{"formula": "R-niobium pentoxide", "case": "uniaxially strained by +2% along [010], zero transverse strain", "xc": "DFT-HSE06", "computed bandgap energy [eV]": 3.64, "measured": "Nb2O5 (phase not stated): band gap = 3.4 eV (n-type)"}